Computed values

## a-InGaZnO4 model prepared by cooling at 270 K/ps, O atom (bonded to 1 Ga and 3 Zn; 3.93 Å from the defect) at interstitial H (charge +1; as a hydroxyl; nearest metals Ga at 2.3 Å, Zn at 2.5 Å, Zn at 2.7 Å, In at 2.8 Å and In at 3.5 Å)
DFT-r2SCAN results
remark: such values missed their lab check; a learned potential made the glass; includes a lasting rearrangement of the glass
NQCC C_Q for ¹⁷O: -2.80 MHz
η (EFG): 0.47